At the PBE+U level, FeBa$_2$F$_6$ (space group Cmce) shows an a of 16.32 angstrom, a unit-cell edge length b of 5.935 angstrom and a c lattice constant of 5.935 angstrom.

According to DFT (PBEsol), Al$_5$CuAg$_4$ (space group P-6m2) (+3.38% shear strain between [11-20] and [0001]) has an electronic DOS in a window of about ±0.2 eV centered on the Fermi energy of 0.264 states/eV per atom, an energy relative to the unstrained structure of 2.329 meV atom⁻¹ and a σ$_{shear}$ of 1.344 GPa.

At the PBE+U level, Eu2Fe15Ga2B3 (space group R-3m) shows an a of 8.833 angstrom and a c lattice constant of 12.58 angstrom.

At the PW91 level, TaNbC$_2$ (space group P4/mmm) shows an electronic DOS in a window of about ±0.2 eV centered on the Fermi energy of 0.347 states/eV per atom, an avg. Fermi velocity v$_F$ of 8.455 10⁵ m/s, a shear modulus (VRH average) of 230.4 GPa, a Young's modulus E in the Hill approximation of 556.2 GPa, an elastic constant C$_{11}$ of 605.1 GPa and an elastic constant C$_{12}$ of 228.6 GPa.

According to DFT-LDA, Sn$_2$PbBaO$_6$ (space group Pmm2) has a volume per atom of 13.5 Å³/atom.

According to DFT (PBEsol), Co$_2$CuO$_4$ (space group R3m) (+3% uniaxial strain along [0001], other dimensions held) has a magnetization M of 0.15 μB per atom.

According to DFT (PBEsol), Al$_3$PdNiNd (space group P6$_3$/mmc) (-0.5% biaxial strain in the (0001) plane) has a magnetization M of 0.54 μB per atom.

At the MACE-MPA-0 (machine-learned potential) level, LuYLa$_2$O$_6$ (space group P3m1) shows an elastic constant C$_{11}$ of 176.7 GPa, an elastic constant C$_{12}$ of 141.2 GPa, an elastic constant C$_{13}$ of 79.42 GPa, an elastic constant C$_{33}$ of 144.6 GPa and an elastic constant C$_{44}$ of 55.43 GPa.